| Crystal | Space group | System | Method | Result |
|---|---|---|---|---|
| PbSiGe4 | Cc | - | SCAN | DOS near EF (about ±0.4 eV) 0.052 states/eV per atom |
| La6AlInC2 | Fm-3m | - | OFR2 | DOS near EF (about ±0.4 eV) 0.757 states/eV per atom |
| Ir2 Rh1 Ta3 Zr6 | Cmmm | +1.5% biaxial strain in the (100) plane | optB88-vdW | DOS near EF (about ±0.4 eV) 0.900 states/eV per atom |
| Cl2 Pb3 Si1 | C2/m | - | DFT-LDA | DOS near EF (about ±0.4 eV) 0.229 states/eV per atom; Γ-point frequency of the computational cell's topmost phonon branch 305.9 cm⁻¹ |